formula	space group	system	method	remark	γ_surf [J/m^2]
LaMgRhSi2	I-4m2, tetragonal	(100) facet, 6.2 Å slab	HSE06	doubtful: it includes the strain energy of another functional's geometry	1.54
C2N2Ti3V	C2/m, monoclinic	(010) facet, 4.5 Å slab	r2SCAN+D3(BJ)	-	3.68
Mo2Al	P-3m1	(10-11) surface, 4.4 Å film	HSE06	doubtful: it includes the strain energy of another functional's geometry	2.56
BaIn2Ir4Sn4	I-42m	(001) surface, 9.6 Å film	HSE06	doubtful: it includes the strain energy of another functional's geometry	1.38
CaCd2Cu9	P4/mbm, tetragonal	(100) facet, 12.4 Å slab	r²SCAN	-	1.41
AsPVW	Pmn21, orthorhombic	(010) facet, 17.1 Å slab	rMS-RPBEl	doubtful: it includes the strain energy of another functional's geometry	2.02
AsHfSbZr	P-3m1, trigonal	(11-20) facet, 9.7 Å slab	rev-vdW-DF2	doubtful: it includes the strain energy of another functional's geometry	1.63
AsIn5PSb3	Imm2, orthorhombic	(010) facet, 6.7 Å slab	r2SCAN+SOC	doubtful: it includes the strain energy of another functional's geometry	0.52
Ni7Zn3	C2/m	(010) surface, 3.6 Å film	HSE06	doubtful: it includes the strain energy of another functional's geometry	1.42
Ga3Ge2PtSc2Y	Amm2, orthorhombic	(010) facet, 11.9 Å slab	GGA-PBEsol	-	1.04
CoNi2Pt	I-4m2, tetragonal	(100) facet, 7.2 Å slab	MACE-MPA-0 (machine-learned potential)	-	2.23
InPdPtSc	F-43m, cubic	(110) facet, 9.2 Å slab	r²SCAN	-	1.22
AlCY	Cmcm, orthorhombic	(110) facet, 6.5 Å slab	HSE06	doubtful: it includes the strain energy of another functional's geometry	1.97
IrCoNiAl3	Amm2	(010) surface, 8.2 Å film	r²SCAN	-	2.00
GaRh5Y6	Immm, orthorhombic	(001) facet, 14.5 Å slab	GGA-PBEsol	-	1.32
NaCl-type ILi	-	(110) facet, 8.4 Å slab	r²SCAN	-	0.19
Ti3InAl2	P4/mmm	(110) surface, 8.1 Å film	r2SCAN+SOC	-	1.65
Ag2CaGa	R-3m, rhombohedral	(10-10) facet, 6.5 Å slab	GGA-PBEsol	-	0.88
GeIn2STe2	P3m1, trigonal	(11-20) facet, 4.1 Å slab	HSE06	doubtful: it includes the strain energy of another functional's geometry	0.00
ordered Sn0.5Ge0.5O2	Pmmm, orthorhombic	(001) facet, 9.8 Å slab	r²SCAN	-	1.25
CoCu4Pt	P-3m1, trigonal	(11-20) facet, 7.8 Å slab	EAM (force field)	-	2.07
ordered Cs0.4Li0.6At	C2/m, monoclinic	(010) facet, 9.6 Å slab	HSEsol	doubtful: it includes the strain energy of another functional's geometry	0.12
NiSc6Zn5	Cmmm, orthorhombic	(010) facet, 6.9 Å slab	LDA	doubtful: it includes the strain energy of another functional's geometry	1.79
Ti5VRh6	Immm	(001) surface, 18.1 Å film	HSE06	doubtful: it includes the strain energy of another functional's geometry	2.33